Task: estimate the r2SCAN result for sulfur at the coincidence-lattice interface of rhodium (111) with the (0001) face of β-phase Si3N4 (substituting on the most compressed Rh site, one solute atom per 1.56 nm², matched at 25:3 surface cells, rotated by 30°, Si3N4 strained by 2% and 2%) (remark: not checked against measurements; an idealized interface, with no sites tried inside the Si3N4; the solute relaxes over 1 Å off that site).
Answer: segregation energy from a substitutional site in bulk Rh (negative if bound) -0.81 eV